[rev-vdW-DF2] decomposition of adsorbed CHNH to adsorbed CH and adsorbed NH on the Ir(111) surface (remark: not checked against measurements): reaction energy relative to isolated adsorbed species, without coadsorbate interactions = -0.63 eV
[PBE0-D3(BJ)] gaseous SiPh(OMe)3: molecular dipole = 0.94 D, HOMO level = -7.34 eV, theoretical H-L gap = 6.70 eV, zero-point vibrational energy (ZPVE) = 578.7 kJ mol⁻¹, standard-state entropy at 298 K = 524 J/(mol K), harmonic wavenumber of the most intense infrared absorption = 1147 1/cm
[ωB97M-V/SMD//B3LYP-D4 with no outer waters] [Ni(N2H4)(H2O)5]2+ in water, octahedral, triplet, ligand bound by 1 amine N; ligand, in any protonation state: hydrazine: WBI(Ni–N_amine) = 0.23, minimum nickel–water Wiberg bond index = 0.16, largest Ni–O(water) Wiberg bond index = 0.17
[HSE06-D3(BJ)//r²SCAN+rVV10] a-TiO2 (4.1 OH/nm²), reaction OH* + EtOH → OEt* + H2O (EtOH = ethanol), 1.46 nm² periodic slab model (remark: not checked against measurements; one patch of a glass that a learned potential made): reaction energy before product desorption, relative to the separated reactants = -0.57 eV, ΔEr for non-interacting reactants going to non-interacting products = 0.11 eV, product desorption energy = 0.68 eV
[r²SCAN+rVV10] atomic N adsorbed on a free monolayer of WS2, at an adsorbate coverage of 0.72 per square nanometre (remark: not checked against measurements; at best metastable, as a reacted form is lower in r2SCAN+rVV10): binding energy to the surface (negative if bound) = -0.99 eV, E(adsorbate/surface) − E(surface) − ½E(N2) = 3.80 eV
[r²SCAN ΔSCF on r²SCAN+rVV10 geometries] surface-hydroxylated (0001) α-Al2O3 (areal density of bridging OH = 15.3 nm⁻²), C atom (bonded to 3 H and O; one of 4 alike) of intact adsorbed Hf(OMe)4, surface concentration Γ = 0.73 nm⁻² (remark: its lab check passed, but had no case like this): C 1s BE (vs. E_vac of the adsorbate-free surface, one-point calibration to experiment) = 289.92 eV
[harmonic transition-state theory on RPBE//rev-vdW-DF2] the reaction SiH2F* → SiHF* + H* on Mo(110): base-10 logarithm of the forward reaction rate constant in s⁻¹ at 200 °C = 11.3, base-10 logarithm of the forward reaction rate constant in s⁻¹ at 300 °C = 11.6, base-10 logarithm of the forward reaction rate constant in s⁻¹ at 400 °C = 11.7, common logarithm of the rate constant of the back reaction in s⁻¹ per site, at 300 °C and unit coverages = 8.5
[r²SCAN+rVV10] Lu/Nb co-doped tetragonal HfO2 (P42/nmc) with 3.12% Lu and 3.12% Nb on the cation sites, 0 GPa, Hf30LuNbO64 quasirandom supercell, single configuration (remark: not checked against measurements): Hill-averaged bulk modulus = 202 GPa, shear modulus (Voigt–Reuss–Hill average) = 64 GPa